Computed values

r²SCAN+rVV10 predicts that C<sub>8</sub>H<sub>16</sub>CuIN<sub>2</sub> [C222<sub>1</sub>, orthorhombic] has a mean Bader charge (N) of -1.10 e, a mean Bader charge (H) of 0.06 e, a mean Bader charge (Cu) of 0.46 e, a mean Bader charge (C) of 0.16 e and a mean Bader charge (I) of -0.53 e.